DFT results

(111) face of silicon with one hydrogen atom bonded to each outermost atom, recoil ejection of SiH from the surface, SiH group with 3 Si–Si bonds to the solid and its Si at 1.50 Å below the outermost atom, launched as a whole with 8.74 eV along the outward normal, 1.15 nm² surface cell, T = 0 K, single trajectory
functional: r²SCAN molecular dynamics
kinetic energy of the SiH along the normal (at 7.2 fs): 7.71 eV
kinetic energy of the SiH along the normal (at 15.06 fs): 5.32 eV
kinetic energy of the SiH along the normal (at 25.26 fs): 2.69 eV
kinetic energy of the SiH along the normal (at 37.77 fs): 1.47 eV
kinetic energy of the SiH along the normal (at 56.36 fs): 0.86 eV
kinetic energy of the SiH along the normal (at 79.9 fs): 0.48 eV

tetragonal Sr₃Li₂ (P4₂/mnm), geometry optimized at the r²SCAN level
functional: LAK + Boltzmann transport with a constant mean free path
remark: the same calculation in r2SCAN missed its lab check; the structure isn't fully relaxed; the mean Hall coefficient's sign depends on the scattering that is assumed
ordinary weak-field Hall coefficient at 295 K (negative if electron-like) (field along a): 9.22 ×10⁻¹⁰ m³/C
ordinary weak-field Hall coefficient at 295 K (negative if electron-like) (field along c): -11.7 ×10⁻¹⁰ m³/C
ordinary weak-field Hall coefficient at 295 K (negative if electron-like) (averaged over directions): 2.24 ×10⁻¹⁰ m³/C

anatase (titanium dioxide), Fᵢ defect
functional: r²SCAN
remark: this charge state isn't settled
Bader charge of the F atom (defect charge +3): -0.76 e

O-precovered Ru(0001) (0.25 ML, hcp sites, 2×2), Cl atom (bonded to Ru of the surface) of reacted SOCl2 (split into OS (on Ru) and 2 × Cl (on Ru)), surface coverage 0.99 nm⁻²
functional: RPBE ΔSCF on r²SCAN+rVV10 geometries
remark: other products may be lower
core-level Cl 2p3/2 binding energy (from the Fermi level, calibrated to one measured line): 197.11 eV

CF₄ on hydroxylated m-HfO₂(1̄11) (2.3 terminal OH, 2.3 bridging OH, 2.3 H₂O per nm²), coverage 0.76 × 10¹⁴ cm⁻², molecular state
functional: r²SCAN+rVV10
remark: not checked against measurements
adsorption energy (negative if bound): -0.34 eV

Sc_Ga–V_N complex at the 180° (101̄0) domain wall in wurtzite GaN, zigzag inversion domain boundary (IDB*), charge state q = +1, defect at fractional coordinates (0.333, 0.667, 0) and (-0.333, 0.333, 0) of the non-polar parent cell, one defect per 99 Å² of wall, planar wall motion
functional: r²SCAN on r²SCAN+rVV10 geometries
remark: not checked against measurements; uncorrected for its images' field, which can attract the wall
highest overall climb for the wall to pass the defect (easier direction): 3.813 eV
highest overall climb for the wall to pass the defect (harder direction): 3.829 eV

bare Cu(111) slab, reaction [C5H3N]H* + RuO4 → [C5H3N]ORuO2(OH)* at a full inhibitor layer of pyridine (bound by pyridine → C5H4N* + ½ H2; 4.7 per nm²), slab cell with a surface area of 1.48 nm²
functional: optB88-vdW//r²SCAN+rVV10
remark: not checked against measurements
transition-state energy (relative to the separated reactants): -0.77 eV
activation barrier (from the adsorbed state): 1.07 eV
reaction energy (from the separated reactants to the adsorbed products): -2.07 eV

a-Ta₂O₅ with a surface OH coverage of 4.7 per nm², pyridine adsorbed, cell footprint 1.27 nm², gas pressure set to 10 Pa
functional: transition-state theory on ωB97M-V//r²SCAN+rVV10
remark: not checked against measurements; one patch of a glass that a learned potential made; the slab has a lower form
log10 of the equilibrium fractional coverage by the intact molecule, ignoring reactions (250 °C): -0.1

hexagonal Ti₅Si₃ (pentatitanium trisilicide) (P6₃/mcm), aluminum impurity atoms dissolved, rich limits from the elemental reference phases or the onset of spontaneous vacancy formation, neglecting secondary compound phases
functional: PBEsol on r²SCAN geometries
remark: the same calculation in r2SCAN missed its lab check
equilibrium activation energy of diffusion by Ti vacancies, from its most stable site (Ti-rich): 7.27 eV
equilibrium activation energy of diffusion by Ti vacancies, from its most stable site (Si-rich): 4.06 eV

gaseous SiMe(NHMe), name: methyl(methylamido)silicon
functional: ωB97X-D3(BJ)
Hirshfeld charge on the Si atom: 0.18 e
Hirshfeld charge on the methyl ligand: -0.13 e
Hirshfeld charge on the methylamido ligand: -0.06 e

CH₃CCH₃ adsorbed on the (111) facet of NiSi₂ with Si as the terminating layer
functional: RPBE//rev-vdW-DF2
remark: the same calculation in rev-vdW-DF2 missed its lab check
formation energy (against CH4(g) and H2(g)): 3.39 eV

3C-SiC (F-43m) with Bi on 0.926% of the C sites (4.5×10²⁰ cm⁻³), periodic array of neutral dopants, at the undoped r2SCAN lattice, no spin-orbit coupling
functional: TASK on r²SCAN geometries
remark: the same calculation in HSE06 missed its lab check; the mass is rough, as the band is strongly mixed
optical effective mass of the electrons: 0.305 m_e
unscreened plasma energy: 1.42 eV

gas-phase abstraction pathway from MoOF₄ + CH₃ to MoOF₃ + CH₃F
functional: transition-state theory with Eckart tunneling on PBE0-D3(BJ)//ωB97X-D3(BJ)
remark: not checked against measurements
log10 of the rate constant in cm³ molecule⁻¹ s⁻¹ (100 °C, high-pressure limit): -16.0
log10 of the rate constant in cm³ molecule⁻¹ s⁻¹ (200 °C, high-pressure limit): -15.2
log10 of the rate constant in cm³ molecule⁻¹ s⁻¹ (300 °C, high-pressure limit): -14.6
log10 of the rate constant in cm³ molecule⁻¹ s⁻¹ (400 °C, high-pressure limit): -14.2

thermally activated (plasma-free) ALD of CoSi on CoSi(100) exposing both Co and Si, half-cycles in the order Co(CO)₃(NO), SiH₄, doses: 10 Pa for 2 s then 100 Pa for 10 s, with 5 s purges
functional: a mean-field microkinetic model on rev-vdW-DF2 (worse than guessing on published processes)
remark: this model missed its lab check; growth from the precursor alone may be false; the model has no sink for the precursor's carbon, so any that stays limits growth; saturation is unsure, as dense layers rebuild the surface; unlimited, CVD-like growth from an endless supply of gas, off the film's composition, with solid SiO2 favoured; the precursor alone deposits more if its residues can form a compound
net Co growth per cycle (300 °C): 4.8 atoms/nm²
net Si growth per cycle (300 °C): 9.7 atoms/nm²

amorphous Ga-Zn oxide (Ga:Zn = 5:1), Ga atom (neighbours O at 1.85, 1.86, 1.91 and 1.92 Å; nearest metal Ga at 3.18 Å; 2.85 Å from the defect) at an O vacancy (charge +2; the missing O was bonded to 2 Ga and 1 Zn; nearest metals Ga at 2.0 Å, Zn at 2.4 Å, Ga at 2.9 Å, Ga at 3.0 Å and Ga at 3.1 Å)
functional: r²SCAN
remark: not checked against measurements; a learned potential made the glass; includes a lasting rearrangement of the glass; without the cell's charged background, about 0.2 eV higher per unit of positive charge; with the core hole its sign may differ
initial-state Ga 1s binding-energy shift (relative to its element's mean in the defect-free film): 0.82 eV
initial-state Ga 1s binding-energy shift (relative to the same atom without the defect): 0.53 eV

Sc-doped wurtzite GaN with Sc on 41.7% of cation sites, filling adjacent (0001) planes one after another, stress-free Ga₂₈Sc₂₀N₄₈ supercell, lowest-barrier unconstrained polarization reversal pathway found in 48 f.u.
functional: HSE06 on r²SCAN+rVV10 geometries
remark: not checked against measurements
switching barrier: 64.8 meV per formula unit

LaSi2 (I41/amd), La on Si's site
functional: r²SCAN
relaxation volume (96-site supercell): 24.6 Å³
Bader charge of the antisite La atom: 0.77 e

Ga-substituted rutile TiO₂ (8-f.u. supercell, 2 Ga_Ti, 1 oxygen vacancy), most stable ordering in the search, (001) layer under +2% equibiaxial strain, P1 phase, a ≤ b along the ideal rutile axes
functional: GGA-PBEsol
remark: the same calculation in PBEsol on the r2SCAN+rVV10 structure missed its lab check
optical permittivity along a: 5.70
optical permittivity along b: 5.86
optical permittivity along c: 6.82

tetragonal Ni₂BaGe₂ (I4/mmm), geometry optimized at the r²SCAN level
functional: PBEsol + Boltzmann transport with a constant relaxation time
remark: the same calculation in r2SCAN missed its lab check on Hall coefficients for a constant mean free path; so anisotropic that a polycrystal's value can lie far from the mean
ordinary weak-field Hall coefficient at 295 K (negative if electron-like) (field along a): 1.57 ×10⁻¹⁰ m³/C
ordinary weak-field Hall coefficient at 295 K (negative if electron-like) (field along c): 0.810 ×10⁻¹⁰ m³/C
ordinary weak-field Hall coefficient at 295 K (negative if electron-like) (averaged over directions): 1.32 ×10⁻¹⁰ m³/C

amorphous SiO2 with 4.1 OH per nm², reaction RuCpEt(CO)2 → Ru(C5H5)Et(CO)* + CO (RuCpEt(CO)2 = dicarbonyl(cyclopentadienyl)(ethyl)ruthenium), 1.45 nm² cell
functional: r²SCAN+rVV10
remark: one patch of a glass that a learned potential made; the slab has a lower form
Bader charge of the reacting O atom at the transition state: -1.45 e
Bader charge of the reacting Ru atom at the transition state: 0.82 e
Bader charge of the reacting C atom at the transition state: 1.05 e

amorphous InGaZnO4 (cooled at 3 K/ps), O atom (bonded to 2 In, 1 Ga and 1 Zn at 1.91 to 2.29 Å), defect-free, quenched sample 5
functional: LAK on r²SCAN geometries
remark: such values missed their lab check; a learned potential made the glass
quadrupole coupling C_Q of ¹⁷O: -3.41 MHz

CdI2-type hafnium disulfide, In_{Hf} defect, atoms exchanged with reservoirs of the pure elements
functional: rev-vdW-DF2 with HSE06 band edges
remark: not checked against measurements
formation energy with Fermi level in mid gap: 4.04 eV
most stable charge with Fermi level in mid gap: -1 e

benzotriazole adsorbed on bare TiN(100), coverage 0.86 per nm², intact
functional: r²SCAN+rVV10
remark: the program warned about an electronic state
shortest bond from adsorbate N to surface Ti: 2.18 Å
largest change in N-N bond length on adsorption: 0.057 Å
largest change in C-C bond length on adsorption: 0.012 Å
largest change in C-N bond length on adsorption: -0.012 Å

cubic AlIr (Pm3̄m), unsupported (111) film with a thickness of 1.12 nm, made, 13-atomic-layer slab, Al termination on both surfaces, 300 K, current ∥ [101̄]
functional: PBEsol on rescaled r²SCAN geometries
remark: not checked against measurements
ballistic conductance per width: 7.53 G₀/nm
ballistic conductance per cross-sectional area: 0.520 ×10¹⁵ S/m²
ratio to the bulk's ballistic conductance per area: 1.62
ratio to the bulk's conductivity (at the same constant relaxation time): 1.23

6.25 cat.% Al-doped tetragonal (P42/nmc) HfO₂ with charge-compensating vacancies on 1.56% of the oxygen sites and the dopants filling consecutive cation planes perpendicular to the c axis of the polar phase, σ = 0, Hf₃₀Al₂O₆₃ supercell
functional: r²SCAN+rVV10
remark: the tetragonal cell is distorted, and is tetragonal only on average
volume per cation site: 32.89 Å³

gas-phase dissociation SiCl(NMe2)3⁺ → Si(NMe2)3 + Cl⁺
functional: ωB97M-V//ωB97X-D3(BJ)
remark: not checked against measurements
dissociation energy at 0 K: 10.56 eV

HfO₂:Lu (18.8 cat%) in the monoclinic P21/c phase with compensating V_O on 4.69% of sites, relaxed lattice parameters and positions (zero stress), one Hf₂₆Lu₆O₆₁ SQS, no configurational averaging
functional: HSE
mean static permittivity (at fixed strain): 16.0
lowest principal static permittivity (at fixed strain): 14.3
middle principal static permittivity (at fixed strain): 16.5
highest principal static permittivity (at fixed strain): 17.3

dissociation of cyclo[C(CCH)CHCHCHCH]* into cyclo[C(C)CHCHCHCH]* and CH* on Mo(110)
functional: r²SCAN+rVV10//rev-vdW-DF2
remark: the same calculation in rev-vdW-DF2 missed its lab check
activation barrier from the adsorbed reactant: 1.12 eV

gas-phase dissociation AlH2(NEt2) → AlH2 + NEt2
functional: PBE0-D3(BJ)//ωB97X-D3(BJ)
remark: not checked against measurements
bond dissociation energy at 0 K: 3.78 eV

the gas-phase ion-pair formation e⁻ + n-C3F7OCF=CF2 → CF2CFOCF2CF2⁺ (rearranged) + CF3⁻ + e⁻, parent molecule: perfluoro(propyl vinyl ether)
functional: ωB97M-V//ωB97X-D3(BJ)
remark: not checked against measurements
thermochemical threshold energy at 0 K: 10.17 eV

monoclinic Al₇ScN₈ (Cm), Ni_{Sc} defect, chemically ordered alloy, growth conditions giving the lowest formation energy, Δμ(Ni) = 0 eV, Δμ(Sc) = -3.33 eV with respect to elemental Ni and Sc
functional: r²SCAN with HSE06 band edges
remark: the host itself is unstable; the chemical potentials are unsure; the defect may not keep this charge in a larger cell; an unsure finite-size correction; not checked against measurements
formation energy with Fermi level at valence band top (charge +3): 0.04 eV

graphite(0001), one impact of a neutral 14 eV Ar atom, incident at 60° from the normal, on a line that passes 1.38 Å from C at the top and 1.31 Å from C at the top, slab at 0 K
functional: PBEsol molecular dynamics
remark: not checked against measurements; one trajectory, not a mean
greatest depth of the Ar (below the host's highest atom, negative above it): -1.88 Å
greatest recoil energy of any of the slab's atoms: 0.67 eV